First-principles data

SnGe4Se4Te in R3m, (0001) biaxial strain, ε = -0.75% by r²SCAN => ε_zz (z normal to the (0001) plane) 1.376 %